DFT results

monoclinic Ba2GeBi2(010) surface (space group C2/m, no. 12), 9.2 Å film | HSE06 hybrid DFT | ionization potential (IP) 3.4 eV
Rh2Al5 (space group P63/mmc), Ge substituting for Al (next to 6 Al and 6 Rh), 1 in 20 | r2SCAN meta-GGA | density of states within about 0.4 eV of the Fermi energy 0.217 states/eV per atom
tetragonal Cu2Al2Rh (space group P4/m, no. 83) | DFT-LDA | density of states within about 0.4 eV of the Fermi energy 0.366 states/eV per atom
monoclinic indium pyrosilicate (space group C2/m, no. 12) | DFT-LDA | calculated E_g 2.8 eV